the product complex (PC) for the ligand exchange Hf(C2H5)Cl3(g) + Zn(C2H5)2(g) → Hf(C2H5)2Cl2(g) + Zn(C2H5)Cl(g) (total electron spin 0) was studied in ωB97X-D3(BJ), where its Hf-Cl distance (bond that the reaction breaks) equals 2.59 Å, its Hf-Cl Mayer bond order (bond that the reaction breaks) equals 0.54, its Zn-C distance (bond that the reaction breaks) equals 4.71 Å, its Zn-C Mayer bond order (bond that the reaction breaks) equals 0.00, its Hf-C distance (bond that the reaction forms) equals 2.19 Å and its Hf-C Mayer bond order (bond that the reaction forms) equals 1.03.